{"formula": "monoclinic hafnium(IV) oxide", "sg": "P2_1/c, monoclinic", "case": "Mg–Y defect pair (Mg_Hf–Y_Hf)", "xc": "HSE06", "remark": "the host may rearrange around Mg_Hf–Y_Hf(+1); the host may rearrange around Mg_Hf(+1)", "binding energy (positive if they attract) (Mg_Hf(+1) + Y_Hf(0) → Mg_Hf–Y_Hf(+1)) [eV]": 0.87}